Calculated properties

Within r²SCAN+rVV10 with HSE06 band edges, Cr on Ti's site in 1T-TiS2 (P-3m1) (remark: further charges may be stable) is found to have a number of singly occupied orbitals in the -1 charge state of 3.
Within HSE06, the (110) surface plane of AgGaTeSe (I2_12_12_1) (Se termination above AgGa, from the bulk band edges) is found to have a valence band maximum below the vacuum level of 5.8 eV.
The O_i defect in yttrium molybdate (P-42_1m) was studied in HSE06 (remark: further charges may be stable), where its (2+/0) level relative to the valence band maximum equals 1.14 eV, its (2+/0) level's depth below the conduction band minimum equals 3.89 eV, its (0/2−) level relative to the valence band maximum equals 3.27 eV and its (0/2−) level's depth below the conduction band minimum equals 1.76 eV.
The (001) surface plane of ordered Sc0.125Ga0.875N (Cm) (Ga2N2 termination above Ga2N2 and Ga2N2, from the bulk band edges) was studied in HSE06, where its electron affinity χ equals 3.4 eV.